Simulation summary

We ran r2SCAN+rVV10 on rs-MgO ((111)-oriented film, in-plane lattice constants fixed to those of NbN, space group R-3m) (remark: not checked against measurements) and found that its share of O in the valence band edge is 0.99, its share of Mg in the conduction band edge is 0.50 and its share of O in the conduction band edge is 0.50.
When perovskite SrTiO3 with 2 N substituting for O and 1 O vacancy per 4 formula units (lowest-energy configuration found, zero stress, space group P1) is calculated with r2SCAN+rVV10 (remark: not checked against measurements), the share of O in the valence band edge is 0.56, the share of N in the valence band edge is 0.34, the share of Ti in the valence band edge is 0.06 and the share of Ti in the conduction band edge is 0.94.
When anatase TiO2 with 2 Ti replaced by Ce in a supercell of 8 formula units (one special quasirandom structure, stress-free, space group P-1) is calculated with r2SCAN+rVV10 (remark: not checked against measurements; the anatase cell is partly reconstructed), the share of O in the valence band edge is 0.95 and the share of Ce in the conduction band edge is 0.98.
When anatase TiO2 with 5 Ti replaced by Ge in a supercell of 8 formula units (one quasirandom arrangement, vanishing stress tensor, sp. gr. P2) is calculated with r2SCAN+rVV10 (remark: not checked against measurements), the share of O in the valence band edge is 0.97, the share of Ti in the conduction band edge is 0.77, the share of O in the conduction band edge is 0.12 and the share of Ge in the conduction band edge is 0.11.
We ran r2SCAN+rVV10 on CaZrO3 in its perovskite form ((111) epitaxial film at a biaxial misfit strain of 0%, P21/c phase) (remark: not checked against measurements) and found that its share of O in the valence band edge is 0.96, its share of Zr in the conduction band edge is 0.86, its share of O in the conduction band edge is 0.08 and its share of Ca in the conduction band edge is 0.06.
We ran r2SCAN+rVV10 on perovskite BaTiO3 with 1 Zr for Ti in 8 formula units (stress-free, space group R3m) (remark: not checked against measurements) and found that its share of O in the valence band edge is 0.99, its share of Ti in the conduction band edge is 0.86 and its share of O in the conduction band edge is 0.10.
When rutile TiO2 with 1 Sn for Ti in 8 formula units ((001) film at 0% biaxial strain, space group C2/m) is calculated with r2SCAN+rVV10 (remark: not checked against measurements), the share of O in the valence band edge is 0.98, the share of Ti in the conduction band edge is 0.93 and the share of O in the conduction band edge is 0.06.
When rutile TiO2 with 1 Ti replaced by Sc and 1 by V in a supercell of 8 formula units (lowest-energy configuration found, zero stress, space group P1) is calculated with r2SCAN+rVV10 (remark: not checked against measurements), the share of O in the valence band edge is 0.98, the share of V in the conduction band edge is 0.68, the share of O in the conduction band edge is 0.15 and the share of Ti in the conduction band edge is 0.15.
We ran r2SCAN+rVV10 on a periodic (100) heterostructure of rutile-structured TiO2 and SiO2 (3/3 cation-plane stacking, zero stress, P2/m symmetry) (remark: not checked against measurements) and found that its share of O in the valence band edge is 0.99, its share of Ti in the conduction band edge is 0.88 and its share of O in the conduction band edge is 0.10.
We ran r2SCAN+rVV10 on a perovskite SrTiO3/LaScO3 (110) superlattice (alternating 1 and 1 cation planes, zero stress, space group P21) (remark: not checked against measurements) and found that its share of O in the valence band edge is 0.95, its share of Ti in the conduction band edge is 0.78, its share of Sc in the conduction band edge is 0.10 and its share of O in the conduction band edge is 0.06.
We ran r2SCAN+rVV10 on Sr2TiO4 in the Ruddlesden-Popper structure ((001)-oriented film, in-plane lattice constants fixed to those of LaNiO3, space group I4/mmm) (remark: not checked against measurements) and found that its share of O in the valence band edge is 0.97 and its share of Ti in the conduction band edge is 0.95.
We ran r2SCAN+rVV10 on BaZrO3 (perovskite, 8 f.u. cell, 6 Ca in place of Ba) (one special quasirandom structure, stress-free, space group P42mc) (remark: not checked against measurements) and found that its share of O in the valence band edge is 0.95, its share of Zr in the conduction band edge is 0.84, its share of Ca in the conduction band edge is 0.09 and its share of O in the conduction band edge is 0.05.
When Sc-doped rutile TiO2 with 2 Sc replacing Ti and 1 O vacancy per 8 formula units (lowest arrangement found, (110) film clamped to the lattice of IrO2, space group Imm2) is calculated with r2SCAN+rVV10 (remark: not checked against measurements; for one orientation of the dopants), the share of O in the valence band edge is 0.98, the share of Ti in the conduction band edge is 0.88 and the share of O in the conduction band edge is 0.08.
We ran r2SCAN+rVV10 on TiO2 in the rutile structure ((111) epitaxial film at a biaxial misfit strain of 0%, P42/mnm phase) (remark: not checked against measurements) and found that its share of O in the valence band edge is 0.97 and its share of Ti in the conduction band edge is 0.96.
When perovskite CaTiO3 ((110) film at 0% biaxial strain, space group P-1) is calculated with r2SCAN+rVV10 (remark: not checked against measurements), the share of O in the valence band edge is 0.96, the share of Ti in the conduction band edge is 0.94 and the share of O in the conduction band edge is 0.05.
When perovskite (SrTiO3)_8 containing 1 Sr-site La and 1 Ti-site Al (one quasirandom arrangement, vanishing stress tensor, sp. gr. P1) is calculated with r2SCAN+rVV10 (remark: not checked against measurements), the share of O in the valence band edge is 0.97 and the share of Ti in the conduction band edge is 0.94.
We ran r2SCAN+rVV10 on perovskite BaTiO3 with 4 Zr for Ti in 8 formula units (one quasi-random cell, stress-free, space group Cc) (remark: not checked against measurements) and found that its share of O in the valence band edge is 0.99, its share of Ti in the conduction band edge is 0.78, its share of Zr in the conduction band edge is 0.11 and its share of O in the conduction band edge is 0.08.
When PrAlO3 in its perovskite form (R-3c, stress-free) is calculated with r2SCAN+rVV10 (remark: not checked against measurements; 4f levels left out), the share of O in the valence band edge is 0.94, the share of Pr in the valence band edge is 0.06, the share of Pr in the conduction band edge is 0.81 and the share of O in the conduction band edge is 0.19.
When perovskite BaTiO3 with 2 Hf for Ti in 8 formula units (one quasi-random cell, stress-free, space group Cm) is calculated with r2SCAN+rVV10 (remark: not checked against measurements), the share of O in the valence band edge is 0.99, the share of Ti in the conduction band edge is 0.84, the share of Hf in the conduction band edge is 0.07 and the share of O in the conduction band edge is 0.07.
We ran r2SCAN+rVV10 on anatase-structured SnO2 (I41/amd, stress-free) (remark: not checked against measurements) and found that its share of O in the valence band edge is 0.96, its share of Sn in the conduction band edge is 0.57 and its share of O in the conduction band edge is 0.43.
When Pb-doped rutile TiO2 with 1 Pb replacing Ti and 1 O vacancy per 8 formula units (most stable ordering identified (Cm), optimized at zero stress) is calculated with r2SCAN+rVV10 (remark: not checked against measurements; the rutile cell is partly reconstructed), the share of O in the valence band edge is 0.69, the share of Pb in the valence band edge is 0.23, the share of Ti in the valence band edge is 0.07, the share of Ti in the conduction band edge is 0.92 and the share of O in the conduction band edge is 0.07.
When anatase TiO2 with 1 Sr for Ti and 2 Ta for Ti in 8 formula units (lowest arrangement found, stress-free, space group P1) is calculated with r2SCAN+rVV10 (remark: not checked against measurements), the share of O in the valence band edge is 0.94, the share of Ti in the valence band edge is 0.05 and the share of Ti in the conduction band edge is 0.93.
We ran r2SCAN+rVV10 on a periodic (110) heterostructure of rutile-structured TiO2 and SiO2 (2 and 1 cation planes in turn, stress-free, space group Cmcm) (remark: not checked against measurements; functionals give different space groups; one mode may be slightly unstable) and found that its share of O in the valence band edge is 0.97, its share of Ti in the conduction band edge is 0.94 and its share of O in the conduction band edge is 0.05.
When TiO2:Sr,F (rutile, 1 Sr_Ti + 2 F_O in 8 f.u.) (lowest-energy configuration found, zero stress, space group Imm2) is calculated with r2SCAN+rVV10 (remark: not checked against measurements), the share of O in the valence band edge is 0.97, the share of Ti in the conduction band edge is 0.90 and the share of O in the conduction band edge is 0.09.
We ran r2SCAN+rVV10 on SrTiO3 (perovskite, 4 f.u. cell, 1 Zr in place of Ti) ((001)-oriented film under -1% biaxial strain, space group P1) (remark: not checked against measurements; for one orientation of the dopants) and found that its share of O in the valence band edge is 0.98 and its share of Ti in the conduction band edge is 0.96.
We ran r2SCAN+rVV10 on anatase-structured TiO2 ((001)-oriented film, in-plane lattice constants fixed to those of CaRuO3, space group I41/amd) (remark: not checked against measurements) and found that its share of O in the valence band edge is 0.97 and its share of Ti in the conduction band edge is 0.98.
When Al-doped rutile TiO2 with 2 Al replacing Ti and 1 O vacancy per 16 formula units (lowest arrangement found, (101) film strained 50% of the way to the lattice of IrO2, space group Cm) is calculated with r2SCAN+rVV10 (remark: not checked against measurements; the rutile cell can't hold a distortion that may lower it; functionals give different space groups; for one orientation of the dopants), the share of O in the valence band edge is 0.98, the share of Ti in the conduction band edge is 0.95 and the share of O in the conduction band edge is 0.05.
We ran r2SCAN+rVV10 on anatase TiO2 with 1 Ti replaced by Ce in a supercell of 8 formula units (stress-free, space group Cmm2) (remark: not checked against measurements; functionals give different space groups) and found that its share of O in the valence band edge is 0.94, its share of Ti in the valence band edge is 0.05 and its share of Ce in the conduction band edge is 0.97.
We ran r2SCAN+rVV10 on Hf-substituted rutile TiO2 (1 Hf_Ti per 8-f.u. cell) ((101)-oriented film, in-plane lattice parameters fixed to those of MoO2, space group P1) (remark: not checked against measurements; for one orientation of the dopants) and found that its share of O in the valence band edge is 0.96 and its share of Ti in the conduction band edge is 0.95.
When a periodic (110) heterostructure of rutile-structured TiO2 and SnO2 (2/2 cation-plane stacking, zero stress, P-1 symmetry) is calculated with r2SCAN+rVV10 (remark: not checked against measurements), the share of O in the valence band edge is 0.99, the share of Ti in the conduction band edge is 0.50, the share of Sn in the conduction band edge is 0.26 and the share of O in the conduction band edge is 0.24.
We ran r2SCAN+rVV10 on PrScO3 in its perovskite form (Pnma (No. 62), relaxed to zero stress) (remark: not checked against measurements; 4f levels left out) and found that its share of O in the valence band edge is 0.95, its share of Sc in the conduction band edge is 0.77, its share of Pr in the conduction band edge is 0.13 and its share of O in the conduction band edge is 0.10.
We ran r2SCAN+rVV10 on rutile TiO2 ((001) film clamped to the lattice of SnO2, space group I-4) (remark: not checked against measurements) and found that its share of O in the valence band edge is 0.94, its share of Ti in the valence band edge is 0.06, its share of Ti in the conduction band edge is 0.95 and its share of O in the conduction band edge is 0.05.